Calculated properties

formula	symmetry	functional	ΔE$_{mix}$ vs. C2/c SnGe$_2$Se$_6$ and C2/c SnSi$_2$Se$_6$ [meV atom⁻¹]
Sn2Si3GeSe12	P1	DFT-HSE06	-0.282